First-principles data

## rhombohedral MoS₂, interstitial tungsten
DD-RSH-CAM results
distance from the W atom to its nearest neighbour, S (charge +2): 2.33 Å
distance from the W atom to its nearest neighbour, S (charge +1): 2.33 Å
distance from the W atom to its nearest neighbour, S (charge 0): 2.32 Å

## CsCl-type RhAl(110) with one adsorbed F atom per cell, 100 Å² surface cell
r2SCAN results
remark: not checked against measurements; a wider cell would probably scatter more
fraction of reflected electrons that keep their in-plane wavevector: 0.91
fraction of electrons reflected into another band: 0.08

## monoclinic HfO₂, space group P21/c, doped with lanthanum (6.25% of cation sites) and containing 1.56% compensating oxygen vacancies, in-plane cell vectors of the polar phase's (001) plane scaled by -2% biaxial strain, own orientation of lowest energy, one special quasi-random Hf₃₀La₂O₆₃ cell
r2SCAN+rVV10 results
mean Born effective charge of La: 4.32 e
mean Born effective charge of Hf: 5.13 e
mean Born effective charge of O: -2.58 e

## CoCp(CO)2 adsorbed on AlN(0001), with NH2 on three in four of the top Al atoms and NH3 on the rest, coverage 1.00 per nm², intact
ωB97M-V//r2SCAN+rVV10 results
remark: not checked against measurements; the slab has an unscreened polarization field
adsorption energy (negative if bound): -0.63 eV

## tungsten–platinum neutral-atom pair in isolation, lowest electronic state found, relative to the separated-atom limit
scalar-relativistic r2SCAN results
remark: not checked against measurements; lacks spin-orbit coupling, which matters here
interaction energy (1.1 Å apart): 180.3 eV
interaction energy (1.2 Å apart): 109.7 eV
interaction energy (1.3 Å apart): 66.33 eV
interaction energy (1.4 Å apart): 39.44 eV
interaction energy (1.5 Å apart): 22.44 eV
interaction energy (1.6 Å apart): 11.76 eV

## CH₃NH_ad → CH₂NH_ad + H_ad on TiSi₂(021) (C49 phase, Si termination, axes b > c > a)
r2SCAN+rVV10//rev-vdW-DF2 results
remark: not checked against measurements; the surface itself rearranges
reaction energy (each species adsorbed separately): 0.53 eV

## (CH₃)₃CNH₂ adsorbed on the Cu(111) surface
optB88-vdW//rev-vdW-DF2 results
remark: the same calculation in rev-vdW-DF2 missed its lab check on binding energies
harmonic free energy of adsorption at 10 Pa (200 °C): 0.30 eV
harmonic free energy of adsorption at 10 Pa (300 °C): 0.56 eV
harmonic free energy of adsorption at 10 Pa (400 °C): 0.81 eV

## Si(001)-(2×1), otherwise clean, 1 subsurface Sb atom under the site, reaction H* + H* → H2(g) (recombinative desorption) at the two atoms of one dimer (Si-H and Si-H), 2.36 nm² supercell
r2SCAN+rVV10 results
remark: this method missed its lab check on barriers; a lower path may exist
activation barrier: 2.60 eV
reverse barrier (from the adsorbed products): 0.53 eV